DFT results

[r²SCAN] RhSn4 [P3121], (10-11) surface: work function = 4.25 eV
[r²SCAN] lutetium disilicate [P21/c, No. 14]: density = 6.30 g/cm³, energy above competing phases = -19 meV/atom, cohesive energy = 6.93 eV/atom [experimental value: Lu2Si2O7 (thortveitite type, monoclinic, C2/m): density = 6.23 g/cm³]
[r²SCAN] CrNiB3 [Cmcm], (111) surface: surface energy = 2.10 J/m2
[r²SCAN] CaMo2S3 [P-1]: magnetic moment = 0.00 μB/atom
[r²SCAN] Y2RuCu [Fm-3m, No. 225]: formation energy = -0.31 eV/atom
[r²SCAN+rVV10] Mg5Bi2Te2 [I-42d], (112) surface (remark: may be polar): surface energy = 0.65 J/m2
[r²SCAN] NiZnSn [F-43m, No. 216]: formation energy = -0.16 eV/atom
[r²SCAN] CsK7 [Fm-3m]: magnetic moment = 0.00 μB/atom
[r²SCAN+rVV10] OsInGa2 [Pmn21, No. 31], (101) surface (remark: may be polar): surface energy = 1.63 J/m2
[r²SCAN] ZrTl [Cmcm, No. 63], (111) surface: surface energy = 0.98 J/m2
[r²SCAN] MgThGe3O9 [R-3, No. 148]: formation energy = -2.50 eV/atom
[r²SCAN] Sc2ZrTaOs4 [P4/mmm, No. 123], (102) surface: surface energy = 2.98 J/m2
[r²SCAN] Hf2SnO5 [Pca21, No. 29]: density = 8.78 g/cm³, energy above competing phases = 30 meV/atom, cohesive energy = 6.95 eV/atom
[r²SCAN] PdPt2Ag12Au21 [P-3m1, No. 164], (0001) surface: adsorption energy of CO by r2SCAN = -0.33 eV, adsorption energy of COOH by r2SCAN = -0.31 eV, adsorption energy of CO less that of COOH by r2SCAN = -0.02 eV
[r²SCANh] MoTe15O48 [R-3]: formation energy = -0.98 eV/atom
[r²SCAN+rVV10] titanium(III) oxyfluoride [P4/mmm, No. 123] (remark: the magnetic order is undecided): magnetic moment = 0.00 μB/atom
[HSE06] MoO3 [P212121]: theoretical band gap = 3.12 eV [experimental value: MoO3 (Pnma): band gap = 2.9 eV]
[r²SCANh] CuVS3 [Pnma, No. 62]: volume = 18.0 Å³/atom
[optB86b-vdW] Mo3SClF23 [I4mm, No. 107]: theoretical band gap = 2.81 eV
[r²SCAN+rVV10] CsAgSn15Te15 [P1, No. 1]: magnetic moment = 0.00 μB/atom
[r²SCAN] InTi3N2 [P63/mmc, No. 194]: bulk modulus = 178 GPa
[r²SCAN] Sr2MnTiO6 [P4/mmm, No. 123], neutral oxygen-site vacancy, oxygen-rich environment: formation energy = 2.54 eV
[r²SCAN+rVV10] Y12O11(O2)7 [P1, No. 1]: theoretical band gap = 2.94 eV
[r²SCAN] SrMg2N2 [P-3m1], (01-12) surface: surface energy = 1.05 J/m2
[r²SCAN] Y2ZnF8 [I-4, No. 82]: density = 4.27 g/cm³, energy above competing phases = 81 meV/atom, cohesive energy = 5.41 eV/atom
[r²SCAN+rVV10] Zn37Mn2PtTe40 [Pm]: largest atomic moment = 4.33 μB, magnetisation = 0.00 T, lead of parallel spins over the best other order = -2 meV per magnetic atom
[DD-RSH-CAM] O3-NaScO2 [R-3m]: theoretical excess of the least direct gap over the band gap by DD-RSH-CAM = 0.54 eV
[r²SCAN] iron orthotantalate [P-421m, No. 113]: magnetic moment = 0.00 μB/atom
[r²SCAN] NiIrAsSe3 [Pc, No. 7]: formation energy = -0.42 eV/atom
[r²SCAN] Na2Ti9N12 [C2/m]: shear modulus = 92 GPa, Young's modulus = 230 GPa
[r²SCAN] LaAuO2 [R-3m, No. 166]: density = 7.88 g/cm³, energy above competing phases = 62 meV/atom, cohesive energy = 5.63 eV/atom
[r²SCAN] LiPrO2 [P21/c, No. 14]: bulk modulus = 113 GPa